compound & space group & case & experiment & functional & calculated VBM–CBM gap [eV] \\
\hline
Sr$_{5}$Au$_{4}$Ge & P4/mmm & - & - & mTASK & 0.00 \\
CdZn4S2Se3 & R3m & (11-20) surface, 6.0 Å film & - & HSE06 & 2.94 \\
(110) In$_{3}$P$_{2}$Sb surface & Cmc2$_{1}$ & 12.7-Å-thick slab & - & r2SCAN & 1.29 \\
(001) LiScF$_{4}$ surface & I4$_{1}$/a & 7.5-Å-thick slab & - & r2SCAN & 6.71 \\
BiNO4 & Aem2 & - & - & HISS+SOC & 4.27 \\
Cs3Rb2I5 & C2/m & (100) surface, 7.6 Å film & - & HISS & 3.91 \\
(110) ZrPd$_{2}$In surface & P4/mmm & 7.2-Å-thick slab & bulk ZrPd2In (Heusler, Fm-3m): band gap = 0 eV (a metal, no gap) & PBEsol & 0.00 \\
(110) Y$_{2}$SbTe surface & P4/mmm & 9.2-Å-thick slab & - & HSE06 & 0.00 \\
(100) InAlAsSb surface & Pmn2$_{1}$ & 19.5-Å-thick slab & - & rSCAN & 1.20 \\
In$_{2}$GaAl$_{2}$N$_{5}$ & F222 & - & - & AM05 & 1.15 \\
(010) Ta$_{2}$Mo$_{2}$C$_{3}$ surface & C2/m & 6.2-Å-thick slab & - & r2SCAN+D3(BJ) & 0.00 \\
CaZnAs & C2/m & (010) surface, 6.3 Å film & - & TM & 0.17 \\